Calculated properties

Within r2SCAN, spinel CuS4Zr2 (111) (outermost layer a half layer of Zr, subsurface Cu) is found to have an outward shift δz of outer Zr atoms with respect to mid-slab of -0.55 Å. Within r2SCAN with HSE06 band edges, Ga(Ag) in chalcopyrite AgGaSe2 (at the allowed chemical potentials that minimize its formation energy) (remark: further charges may be stable) is found to have a defect formation energy E^f for a mid-gap Fermi level of 0.83 eV. Li(Mg) in Ba2Bi2Mg (#36) was studied in r2SCAN+rVV10 with HSE06 band edges, where its trap level Et − Ev (0/-1) equals 0.02 eV and its trap depth Ec − Et (0/-1) equals 0.93 eV. Within r2SCAN+rVV10, Ba2S4Sn (010) (#14) (outermost layer S, subsurface S) is found to have an E_surf of 0.5 J/m².